DFT results

## cubic Rb2TeBr6 (No. 225)
DFT (r2SCAN) results
maximum phonon frequency at Γ (simulation cell): 191.2 1/cm

## CdAl2S2O2 (Imma)
MACE-MPA-0 (machine-learned potential) results
maximum phonon frequency at Γ (simulation cell): 544.7 1/cm

## tetragonal Sn3PbSeS3 (No. 123)
DFT-PBE results
maximum phonon frequency at Γ (simulation cell): 128.0 1/cm

## SiSeS, 2D sheet
DFT (r2SCAN) results
maximum phonon frequency at Γ (simulation cell): 581.7 1/cm
mixing energy relative to isostructural SiS2 and SiSe2 sheets: 3.877 meV per atom

## cubic ordered Si0.5Sn0.125Ge0.375 (No. 215)
DFT-PBEsol results
maximum phonon frequency at Γ (simulation cell): 389.2 1/cm
mixing energy relative to SiSn and SiGe in the F-43m structure: 28.41 meV per atom

## cubic ordered PbSe0.75S0.25 (No. 221)
PET-OMAD-S (machine-learned potential) results
maximum phonon frequency at Γ (simulation cell): 82.85 1/cm
mixing energy relative to PbS and PbSe in the Fm-3m structure: 8.087 meV per atom

## triclinic ordered Al0.75In0.25Se (No. 1)
rVV10 results
maximum phonon frequency at Γ (simulation cell): 404.2 1/cm

## Sr3CaSc2Ru2O12 (R3)
SevenNet-l3i5 (machine-learned potential) results
maximum phonon frequency at Γ (simulation cell): 750.1 1/cm
mixing energy relative to Sr2ScRuO6 and Ca2ScRuO6 in the R-3 structure: 5.009 meV per atom

## tetragonal ordered Mg0.5Zn0.5O (No. 123)
rigid-ion Morse (force field) results
maximum phonon frequency at Γ (simulation cell): 661.4 1/cm
mixing energy relative to ZnO and MgO in the Fm-3m structure: 3.407 meV per atom

## tetragonal PbCdHgSn2S5 (No. 107)
PET-OMat-S (machine-learned potential) results
maximum phonon frequency at Γ (simulation cell): 247.9 1/cm

## cubic ordered ZnSe0.25S0.75 (No. 215)
AM05 results
maximum phonon frequency at Γ (simulation cell): 307.3 1/cm
mixing energy relative to ZnS and ZnSe in the F-43m structure: 8.476 meV per atom

## tetragonal NaLaHfZrO6 (No. 82)
MACE-MPA-0+D3(BJ) (machine-learned potential) results
maximum phonon frequency at Γ (simulation cell): 788.0 1/cm